Computed values

InGaZnO4 in the amorphous phase, O atom (bonded to 1 In and 3 Zn; 2.86 Å from the defect) at an O vacancy (charge +2; the missing O was bonded to 1 Ga and 2 Zn; nearest metals Zn at 1.9 Å, Ga at 2.1 Å, Zn at 2.6 Å, Zn at 2.8 Å and Zn at 3.3 Å) by HSE06 on r2SCAN geometries (remark: such values missed their lab check; a learned potential made the glass; the sign means little, as η is near 1) -> quadrupole coupling C_Q of ¹⁷O 2.11 MHz
ferroelectric orthorhombic HfO2, Si-on-Hf substitution, charge -1, spin 1/2, about C1 symmetry, nucleus: Si with 3 O at 1.68 to 1.71 Å, part of the defect and with the most spin by hybrid DFT (HSE06) (remark: the electron may be partly the host's own; the isotropic part lacks core polarization) -> principal ²⁹Si hyperfine value (smallest in size) -1722 MHz, principal ²⁹Si hyperfine value (middle in size) -1723 MHz, principal ²⁹Si hyperfine value (largest in size) -1898 MHz
hydroxylated α-Al2O3(0001) slab carrying 15.3 bridging OH groups per square nanometer of surface, Si atom (bonded to 2 Cl, and to O of the surface) of intact adsorbed SiCl2, surface concentration Γ = 0.73 nm⁻² by r2SCAN+rVV10 -> shortest bond length Si-Cl 2.17 Å, longest bond length Si-Cl 2.18 Å, bond length Si-O (to the surface) 1.80 Å, height above the adsorbate-free surface's top heavy atom 2.0 Å
polar orthorhombic (Pca21) Hf0.5Zr0.5O2 with La on 6.25% of the cation sites and compensating vacancies on 1.56% of the O sites, cell and ions relaxed to zero stress, single Hf15Zr15La2O63 SQS cell by r2SCAN+rVV10 (remark: not checked against measurements) -> Hill bulk modulus 203 GPa, Hill shear modulus 102 GPa